Computed values

When HfTa$_2$Al$_4$ (I4/mmm, no. 139) is calculated with DFT-r2SCAN, the phonon-induced electrical resistivity parallel to the basal plane at 300 K is 44.97 μΩ-cm, the ρ$_c$ (phonon-limited, 300 K) is 39.15 μΩ-cm, the electron-phonon coupling constant λ is 0.232 and the electronic mean free path at T = 300 K is 10.57 nm.

When LiHf4InC2 (P-6m2) is calculated with DFT-r2SCAN, the phonon-induced electrical resistivity parallel to the basal plane at 300 K is 20.30 μΩ-cm, the ρ$_c$ (phonon-limited, 300 K) is 116.2 μΩ-cm, the electron-phonon coupling constant λ is 0.302 and the electronic mean free path at T = 300 K is 7.071 nm.

When Nb$_6$C$_3$N (R3, no. 146) is calculated with DFT-r2SCAN, the phonon-induced electrical resistivity parallel to the basal plane at 300 K is 103.8 μΩ-cm, the ρ$_c$ (phonon-limited, 300 K) is 69.23 μΩ-cm, the electron-phonon coupling constant λ is 1.004 and the electronic mean free path at T = 300 K is 1.926 nm.

When rock-salt titanium(III) nitride (Fm$\bar{3}$m, no. 225) (+0.5% biaxial strain parallel to (001)) is calculated with DFT-PBEsol, the phonon-induced electrical resistivity parallel to the basal plane at 300 K is 15.21 μΩ-cm, the ρ$_c$ (phonon-limited, 300 K) is 13.97 μΩ-cm, the electron-phonon coupling constant λ is 0.689 and the electronic mean free path at T = 300 K is 4.182 nm. In experiments on unstrained TiN (Fm-3m), the resistivity is 25 μΩ cm (bulk). In experiments on unstrained TiN (face-centred cubic, Fm-3m), the resistivity is 25 μΩ cm (298 K).